DFT results

At the PBE+D3(BJ) level, a neutral vacant H site in alpha-NaH2N (Fddd) (32-atom supercell, elemental reference states) (remark: doubtful: it includes the strain energy of another functional's geometry) shows a formation energy of 2.44 eV.
At the r2SCAN+rVV10 level, a (10-11) slab of heazlewoodite (trinickel disulfide) (slab thickness = 12.2 Å) shows a density of states within about 0.2 eV of the Fermi level of 0.521 states/eV per atom.
At the rSCAN level, Mg6CdHgZn4O12 (P1) shows a calculated band gap of 1.58 eV.
At the HSE03 level, Th2O2SeS (P4mm) shows a calculated band gap of 1.63 eV.
According to DFT-LDA, a neutral Ni interstitial in Ni (Fm-3m) (27-atom cell) (remark: doubtful) has a net spin moment of the cell of 15.8 μB.
According to DFT (PBEsol), Na8Tl2Cl7FBr2 (Pm) has a mean distance from Cl to its 6 nearest neighbours of 2.882 Å and a mean distance from F to its 6 nearest neighbours of 2.707 Å.
According to DFT-LDA, AgAl (P-6m2) (under -0.8% of biaxial strain in the (0001) plane) has a density of states within about 0.4 eV of the Fermi level of 0.247 states/eV per atom.
According to DFT (PBEsol), a (010) slab of ordered Zr0.5Ti0.5Si2 (Amm2) (slab thickness = 7.2 Å) has a work function of 4.41 eV.
At the DFT-LDA level, a nanosheet of InTaS2Se2 (Pm) (2-layer) shows a calculated band gap of 0.00 eV.
According to PBE+D3, a sheet of Janus SnSSe (P3m1) (1 layer) has an electron effective mass of 0.35 electron masses.
According to DFT (PBE), a (11-20) slab of InGaAsBi (R3m) (slab thickness = 13.2 Å) has an electron affinity of 3.89 eV.
At the rev-vdW-DF2 level, a film, in (110) orientation, of ScAg (ca. 10 Å thick) shows a work function of 3.82 eV.
At the DFT (PBEsol) level, a nanosheet of Mo4SSeTe6 (remark: doubtful) shows a work function of 4.78 eV.
At the DFT (PBE) level, O incorporated on the F sublattice (10-fold site) in sodium yttrium fluoride (R-3m) (6.25% O-doped) (remark: doubtful) shows a lattice constant a of 3.956 Å, a lattice constant c of 19.18 Å and a mean distance from the doped site to its 10 nearest neighbours of 2.577 Å.
According to HSE03, the (111) surface of diamond-cubic Ge (Fd-3m) (13.3 Å film, hydrogen-capped) has an electron affinity of 3.93 eV.
At the DFT (r2SCAN) level, Sn incorporated on the I sublattice in lithium iodate (P3) (1 of 6 replaced) shows a net spin moment of the cell of 1 μB and a largest spin moment on one atom of 0.184 μB.
According to DFT (r2SCAN), WGeSi (I4mm) has a lattice constant a of 3.268 Å and a lattice constant c of 7.992 Å.
According to DFT-LDA, InGaAl2O6 (Cm) has a bulk modulus of 149 GPa.
According to HSE06@PBE, a film, in (010) orientation, of lead carbonate (ca. 8 Å thick) has a calculated band gap of 5.12 eV.
At the LDA+U level, Zn substituting for Ga (site 3 of 3) in Ga3AlN3P (Cm) (16.7% Zn) shows a calculated gap between filled and empty levels of 0.000 eV.
At the DFT-LDA level, Al incorporated on the Cu sublattice in SnCuO2 (P4mm) (1 of 8 replaced) (remark: doubtful: it includes the strain energy of another functional's geometry) shows a substitution energy of -4.46 eV.
According to PBE+D3(BJ), CaAlAs (P3m1) (remark: doubtful: it includes the strain energy of another functional's geometry) has a formation energy of -0.61 eV per atom.
According to DFT (r2SCAN), Al incorporated on the Si sublattice (next to 2 Si, 3 Ti and 4 Zr) in ordered Zr0.5Ti0.5Si (P21/m) (6.25% Al-doped) has a lattice constant a of 5.187 Å, a lattice constant b of 3.720 Å, a lattice constant c of 6.810 Å, a mean distance from the doped site to its 9 nearest neighbours of 2.692 Å and a change in volume per atom of 0.800 %.
According to DFT (PBEsol), the (11-20) surface of GeSi2 (P-3m1) (5.8 Å film, hydrogen-capped) has an ionization energy of 4.74 eV.